When KMgAs (P4/nmm) is calculated with HSE06 hybrid DFT, the volume is 26.9 Å3/atom.